DFT results

SiCl₄ on Co/Si-terminated CoSi₂(110) by optB88-vdW//rev-vdW-DF2 (remark: the same calculation in rev-vdW-DF2 missed its lab check on binding energies) → adsorption Gibbs free energy ΔG_ads(T, p) at T = 200 °C and p = 10 Pa, harmonic approximation 0.64 eV, adsorption Gibbs free energy ΔG_ads(T, p) at T = 300 °C and p = 10 Pa, harmonic approximation 0.87 eV, adsorption Gibbs free energy ΔG_ads(T, p) at T = 400 °C and p = 10 Pa, harmonic approximation 1.09 eV
EtCpH adsorbed on Ru(10-15), EtCpH: 1-ethylcyclopentadiene by optB88-vdW//rev-vdW-DF2 (remark: the same calculation in rev-vdW-DF2 missed its lab check on binding energies) → adsorption Gibbs free energy ΔG_ads(T, p) at T = 200 °C and p = 10 Pa, harmonic approximation -1.56 eV, adsorption Gibbs free energy ΔG_ads(T, p) at T = 300 °C and p = 10 Pa, harmonic approximation -1.26 eV, adsorption Gibbs free energy ΔG_ads(T, p) at T = 400 °C and p = 10 Pa, harmonic approximation -0.97 eV
Hacac adsorbed on Al-terminated RuAl(100), Hacac: acetylacetone (enol) by RPBE//rev-vdW-DF2 (remark: the same calculation in rev-vdW-DF2 missed its lab check on binding energies; some starts fell apart, so it may be short-lived) → adsorption Gibbs free energy ΔG_ads(T, p) at T = 200 °C and p = 10 Pa, harmonic approximation 0.19 eV, adsorption Gibbs free energy ΔG_ads(T, p) at T = 300 °C and p = 10 Pa, harmonic approximation 0.50 eV, adsorption Gibbs free energy ΔG_ads(T, p) at T = 400 °C and p = 10 Pa, harmonic approximation 0.81 eV
NO(ads) on the mixed Mo–Si termination of tetragonal MoSi₂(110) by r2SCAN+rVV10//rev-vdW-DF2 (remark: the same calculation in rev-vdW-DF2 missed its lab check on binding energies; some starts fell apart, so it may be short-lived) → adsorption Gibbs free energy ΔG_ads(T, p) at T = 200 °C and p = 10 Pa, harmonic approximation -1.99 eV, adsorption Gibbs free energy ΔG_ads(T, p) at T = 300 °C and p = 10 Pa, harmonic approximation -1.73 eV, adsorption Gibbs free energy ΔG_ads(T, p) at T = 400 °C and p = 10 Pa, harmonic approximation -1.47 eV
EtCpH adsorbed on Ni/Si-terminated NiSi(010) (axes b < a < c), EtCpH: 1-ethylcyclopentadiene by RPBE//rev-vdW-DF2 (remark: the same calculation in rev-vdW-DF2 missed its lab check on binding energies) → adsorption Gibbs free energy ΔG_ads(T, p) at T = 200 °C and p = 10 Pa, harmonic approximation 0.63 eV, adsorption Gibbs free energy ΔG_ads(T, p) at T = 300 °C and p = 10 Pa, harmonic approximation 0.94 eV, adsorption Gibbs free energy ΔG_ads(T, p) at T = 400 °C and p = 10 Pa, harmonic approximation 1.24 eV
Mo(CH₂CHCH₂)₄ on Mo(110) by r2SCAN+rVV10//rev-vdW-DF2 (remark: the same calculation in rev-vdW-DF2 missed its lab check on binding energies) → adsorption Gibbs free energy ΔG_ads(T, p) at T = 200 °C and p = 10 Pa, harmonic approximation -2.02 eV, adsorption Gibbs free energy ΔG_ads(T, p) at T = 300 °C and p = 10 Pa, harmonic approximation -1.76 eV, adsorption Gibbs free energy ΔG_ads(T, p) at T = 400 °C and p = 10 Pa, harmonic approximation -1.50 eV
Si(CH3)3(N(C(CH3)(NCH(CH3)2))(CH(CH3)2)) adsorbed on Cu(111) by rev-vdW-DF2 (remark: this method missed its lab check on binding energies) → adsorption Gibbs free energy ΔG_ads(T, p) at T = 200 °C and p = 10 Pa, harmonic approximation 0.51 eV, adsorption Gibbs free energy ΔG_ads(T, p) at T = 300 °C and p = 10 Pa, harmonic approximation 0.79 eV, adsorption Gibbs free energy ΔG_ads(T, p) at T = 400 °C and p = 10 Pa, harmonic approximation 1.07 eV
C2H4 adsorbed on Si-terminated C49-TiSi2(021) (axes a < c < b) by optB88-vdW//rev-vdW-DF2 (remark: the same calculation in rev-vdW-DF2 missed its lab check on binding energies) → adsorption Gibbs free energy ΔG_ads(T, p) at T = 200 °C and p = 10 Pa, harmonic approximation 0.11 eV, adsorption Gibbs free energy ΔG_ads(T, p) at T = 300 °C and p = 10 Pa, harmonic approximation 0.37 eV, adsorption Gibbs free energy ΔG_ads(T, p) at T = 400 °C and p = 10 Pa, harmonic approximation 0.62 eV
Ir(CH₂CHCH₂)(CO)₃ on Ir(211) by r2SCAN+rVV10//rev-vdW-DF2 (remark: the same calculation in rev-vdW-DF2 missed its lab check on binding energies; some starts fell apart, so it may be short-lived) → adsorption Gibbs free energy ΔG_ads(T, p) at T = 200 °C and p = 10 Pa, harmonic approximation -3.18 eV, adsorption Gibbs free energy ΔG_ads(T, p) at T = 300 °C and p = 10 Pa, harmonic approximation -2.85 eV, adsorption Gibbs free energy ΔG_ads(T, p) at T = 400 °C and p = 10 Pa, harmonic approximation -2.53 eV
CO* on Al-terminated Al₃Ta(110) by RPBE//rev-vdW-DF2 (remark: the same calculation in rev-vdW-DF2 missed its lab check on binding energies) → adsorption Gibbs free energy ΔG_ads(T, p) at T = 200 °C and p = 10 Pa, harmonic approximation 0.65 eV, adsorption Gibbs free energy ΔG_ads(T, p) at T = 300 °C and p = 10 Pa, harmonic approximation 0.88 eV, adsorption Gibbs free energy ΔG_ads(T, p) at T = 400 °C and p = 10 Pa, harmonic approximation 1.11 eV
HI adsorbate on Si-terminated RhSi(011) with the MnP structure (lattice axes b < a < c) by rev-vdW-DF2 (remark: this method missed its lab check on binding energies; some starts fell apart, so it may be short-lived) → adsorption Gibbs free energy ΔG_ads(T, p) at T = 200 °C and p = 10 Pa, harmonic approximation 0.59 eV, adsorption Gibbs free energy ΔG_ads(T, p) at T = 300 °C and p = 10 Pa, harmonic approximation 0.80 eV, adsorption Gibbs free energy ΔG_ads(T, p) at T = 400 °C and p = 10 Pa, harmonic approximation 1.01 eV
CH₃CCH* on Al-terminated Al₃Ti(110) by RPBE//rev-vdW-DF2 (remark: the same calculation in rev-vdW-DF2 missed its lab check on binding energies) → adsorption Gibbs free energy ΔG_ads(T, p) at T = 200 °C and p = 10 Pa, harmonic approximation 0.22 eV, adsorption Gibbs free energy ΔG_ads(T, p) at T = 300 °C and p = 10 Pa, harmonic approximation 0.49 eV, adsorption Gibbs free energy ΔG_ads(T, p) at T = 400 °C and p = 10 Pa, harmonic approximation 0.76 eV
Al(CH₃)Cl₂ on Al/Ni-terminated NiAl(110) by r2SCAN+rVV10//rev-vdW-DF2 (remark: the same calculation in rev-vdW-DF2 missed its lab check on binding energies) → adsorption Gibbs free energy ΔG_ads(T, p) at T = 200 °C and p = 10 Pa, harmonic approximation -0.37 eV, adsorption Gibbs free energy ΔG_ads(T, p) at T = 300 °C and p = 10 Pa, harmonic approximation -0.11 eV, adsorption Gibbs free energy ΔG_ads(T, p) at T = 400 °C and p = 10 Pa, harmonic approximation 0.15 eV
WCl₆(ads) on Si-terminated WSi₂(112), tetragonal phase by r2SCAN+rVV10//rev-vdW-DF2 (remark: the same calculation in rev-vdW-DF2 missed its lab check on binding energies; some starts fell apart, so it may be short-lived) → adsorption Gibbs free energy ΔG_ads(T, p) at T = 200 °C and p = 10 Pa, harmonic approximation -1.62 eV, adsorption Gibbs free energy ΔG_ads(T, p) at T = 300 °C and p = 10 Pa, harmonic approximation -1.38 eV, adsorption Gibbs free energy ΔG_ads(T, p) at T = 400 °C and p = 10 Pa, harmonic approximation -1.14 eV
C₂H₆ on W(110) by r2SCAN+rVV10//rev-vdW-DF2 (remark: the same calculation in rev-vdW-DF2 missed its lab check on binding energies) → adsorption Gibbs free energy ΔG_ads(T, p) at T = 200 °C and p = 10 Pa, harmonic approximation 0.64 eV, adsorption Gibbs free energy ΔG_ads(T, p) at T = 300 °C and p = 10 Pa, harmonic approximation 0.84 eV, adsorption Gibbs free energy ΔG_ads(T, p) at T = 400 °C and p = 10 Pa, harmonic approximation 1.03 eV
MoO₂Cl* on Si-terminated Mo₃Si(110) by r2SCAN+rVV10//rev-vdW-DF2 (remark: the same calculation in rev-vdW-DF2 missed its lab check on binding energies) → adsorption Gibbs free energy ΔG_ads(T, p) at T = 200 °C and p = 10 Pa, harmonic approximation -3.03 eV, adsorption Gibbs free energy ΔG_ads(T, p) at T = 300 °C and p = 10 Pa, harmonic approximation -2.73 eV, adsorption Gibbs free energy ΔG_ads(T, p) at T = 400 °C and p = 10 Pa, harmonic approximation -2.43 eV